With PET-OMat-S (machine-learned potential), we obtain for Y4BiSbS3 [P-6m2] a V/N of 28.3 A^3/atom.
Calculations on BaSrHfTiO₆ [I-4] with SevenNet-0 (machine-learned potential) (remark: doubtful: the cell and its end members may not have kept one structure) yield a mixing energy relative to BaSrHf₂O₆ and BaSrTi₂O₆ in the I-42m structure of 5.715 meV atom⁻¹.